Computed values

With optB88-vdW//rev-vdW-DF2, we obtain for Mo((CH3)3CN)2(N(CH3)2)2* → Mo((CH3)3CN)2(CH3NCH2)(N(CH3)2)* + H* on Mo(110) with 4.6 CN/nm² preadsorbed (A = 1.75 nm²) (remark: the same calculation in rev-vdW-DF2 missed its lab check on clean surfaces' barriers; the surface itself rearranges; the layer rearranges into a higher form than its reference, and a lower one may exist; the clean surface's cell may differ in width) a transition-state destabilisation relative to the clean surface, both energies referenced to the gas (positive = less stable) of 2.40 eV.